{"compound": "Cu3Au-type InPt3", "system": "+3.6% [001] uniaxial strain", "method": "LDA", "density of states N(E) averaged over approximately EF ± 0.2 eV [states/eV per atom]": 0.753, "mean carrier speed at the Fermi energy [10⁵ m/s]": 3.906, "uniaxial tensile stress (negative in compression) [GPa]": 5.721}
{"compound": "ZnCdSeTe", "space_group": "I212121", "system": "8 GPa", "method": "PBE0-1/3", "atomic volume [A^3/atom]": 25.4}